We ran transition-state theory on r2SCAN+rVV10 on the reaction [C8H17S]* + Hf(NMe2)4 → NMe2* + [C8H17S]Hf(NMe2)3 (Hf(NMe2)4 = tetrakis(dimethylamido)hafnium) at a full inhibitor layer of 1-octanethiol (bound by OctSH → C8H17S* + ½ H2; 5.7 per nm²) on bare Ru(0001) surface (at a gas pressure of 10 Pa, in a 1.57 nm² simulation cell) (remark: not checked against measurements; an inhibitor lifts off the surface, over an unknown barrier; from a constrained structure, not a true saddle; with estimated vibrations) and found that its log10 of the prefactor of the reaction from the adsorbed state in s⁻¹ (250 °C) is 8.6 and its log10 of the rate constant of the reaction from the adsorbed state in s⁻¹ (250 °C) is -67.8.
When the reaction MoO2Cl2 → MoO2Cl* + Cl* at a full inhibitor layer of (dimethylamino)dimethyl(octyl)silane (bound by SiMe2(nOct)(NMe2) → SiC12H28N* + ½ H2; 2.6 per nm²), less one molecule per cell, on bare Mo(110) surface (at a gas pressure of 10 Pa, in a 1.54 nm² simulation cell) is calculated with transition-state theory on r2SCAN+rVV10 (remark: not checked against measurements; from a constrained structure, not a true saddle; the adsorbed precursor is ionized, so this holds only at about one per cell; the top may be a constrained point on the way into the layer; with estimated vibrations), the log10 of the prefactor of the reaction from the adsorbed state in s⁻¹ (400 °C) is 11.8.
We ran transition-state theory on r2SCAN+rVV10 on the reaction Ru(chd)(CO)3 → Ru(chd)(CO)2* + CO* (Ru(chd)(CO)3 = tricarbonyl(1,3-cyclohexadiene)ruthenium) at a full inhibitor layer of butanethiol (bound by BuSH → C4H9S* + ½ H2; 6.1 per nm²) on bare Cu(111) surface (at a gas pressure of 10 Pa, in a 1.48 nm² simulation cell) (remark: not checked against measurements; a surface atom is drawn up, over an unknown barrier; from a constrained structure, not a true saddle; with estimated vibrations) and found that its log10 of the prefactor of the reaction from the adsorbed state in s⁻¹ (250 °C) is 12.5 and its log10 of the rate constant of the reaction from the adsorbed state in s⁻¹ (250 °C) is -31.6.
When the reaction HfCl4 → HfCl3* + Cl* on dried amorphous SiO2, with strained, exposed Si and 1.4 free OH per nm² (1.45 nm² cell, gas at 10 Pa) is calculated with transition-state theory on r2SCAN+rVV10 (remark: this method missed its lab check on sticking probabilities; one patch of a glass that a learned potential made; other bonds change too; the slab has a lower form; with estimated vibrations), the log10 of the prefactor of the reaction from the adsorbed state in s⁻¹ (250 °C) is 12.9 and the log10 of the rate constant of the reaction from the adsorbed state in s⁻¹ (250 °C) is 3.2.
We ran transition-state theory on r2SCAN+rVV10 on the reaction GaCl3 → GaCl2* + Cl* on a-HfO₂ with a surface OH coverage of 6.7 per nm² (at a gas pressure of 10 Pa, in a 1.19 nm² simulation cell) (remark: this method missed its lab check on sticking probabilities; includes a surface proton's move; one patch of a glass that a learned potential made) and found that its log10 of the prefactor of the reaction from the adsorbed state in s⁻¹ (250 °C) is 12.3.
When the reaction Ru(chd)(CO)2* + H2 → RuH(chd)(CO)2* + H* (with that H on an atom that held the fragment) on TiN(111), with a full layer of O in the places of the next N, and H on one O in three, carrying the product of Ru(chd)(CO)3 → Ru(chd)(CO)2* + CO (0.93 nm² cell, gas at 10 Pa) is calculated with transition-state theory on r2SCAN+rVV10 (remark: not checked against measurements; with estimated vibrations), the log10 of the prefactor of the reaction from the adsorbed state in s⁻¹ (250 °C) is 10.6 and the log10 of the rate constant of the reaction from the adsorbed state in s⁻¹ (250 °C) is 4.4.
When the reaction [C6H5N]H* + Y(MeCp)3 → [C6H5N]Y(MeCp)2* + MeCpH (Y(MeCp)3 = tris(methylcyclopentadienyl)yttrium) at a full inhibitor layer of aniline (bound by aniline → C6H6N* + ½ H2; 2.7 per nm²) on bare W(110) surface (at a gas pressure of 10 Pa, in a 1.48 nm² simulation cell) is calculated with transition-state theory on r2SCAN+rVV10 (remark: not checked against measurements; with estimated vibrations), the log10 of the prefactor of the reaction from the adsorbed state in s⁻¹ (250 °C) is 11.4 and the log10 of the rate constant of the reaction from the adsorbed state in s⁻¹ (250 °C) is -4.9.